{"compound": "KSb3O4I2", "space_group": "P1", "method": "r²SCAN, static, by perturbation theory", "powder's static d [pm/V]": 11.34, "static d for like polarisations in the best direction [pm/V]": 18.11}
{"compound": "LuAg2Si2", "space_group": "I4/mmm", "method": "r2SCAN meta-GGA", "highest vibration at Γ, without the longitudinal shift [cm⁻¹]": 518, "lowest optical vibration [cm⁻¹]": 81, "frequency of Lu in step with its own copies [cm⁻¹]": 78}
{"compound": "CsNaHfF6", "space_group": "P6_3mc", "method": "r²SCAN+rVV10", "remark": "without LO-TO splitting", "highest zone-center phonon [cm-1]": 606}
{"compound": "CsTi2Cu2As3", "space_group": "P-4m2", "method": "r2SCAN meta-GGA", "spin polarisation of the current, negative for the minority spin [%]": 1, "lowest plasma frequency of any direction [eV]": 0.56, "highest plasma frequency of any direction [eV]": 2.40, "resistivity times mean free path [10⁻¹⁶ Ω m²]": 33.8, "resistivity times mean free path, along the best axis [10⁻¹⁶ Ω m²]": 23.4, "resistivity times mean free path, along the worst axis [10⁻¹⁶ Ω m²]": 323.5}
{"compound": "rubidium hexafluorozirconate", "space_group": "P-3m1", "method": "r²SCAN, of the electrons alone, at long wavelengths", "refractive index": 1.468, "birefringence": 0.018}
{"compound": "Li3CrO3F", "space_group": "Pmmm", "method": "r²SCAN+U", "formation energy [eV/atom]": -2.43}
{"compound": "CsPbSn4", "space_group": "P6/mmm", "method": "r²SCAN+rVV10", "lowest optical vibration at Γ [cm⁻¹]": -17, "highest vibration at Γ, without the longitudinal shift [cm⁻¹]": 136}
{"compound": "Ti5C2N3", "space_group": "R-3m", "method": "r2SCAN meta-GGA", "formation energy [eV/atom]": -1.59}
{"compound": "BaScO2F", "space_group": "P4/mmm", "method": "HSE06 hybrid DFT", "calculated band gap [eV]": 4.84}
{"compound": "Mg5ScAl7Si5N18", "space_group": "P1", "method": "r2SCAN meta-GGA", "formation energy [eV/atom]": -1.49}
{"compound": "Br4Cl3F", "space_group": "Amm2", "method": "r²SCAN+rVV10 with independent particles and HSE06's gap", "electronic permittivity by independent particles": 4.89, "Abbe number": 8.6, "spread of the onset of absorption between polarisations [eV]": 0.27, "limiting solar efficiency of a film 500 nm thick [%]": 4.4, "absorption coefficient at 589 nm [per μm]": 0.00}
{"compound": "KAuMoO4", "space_group": "Cmcm", "method": "r²SCAN+rVV10", "density [g/cm³]": 4.92, "cohesive energy [eV/atom]": 4.78}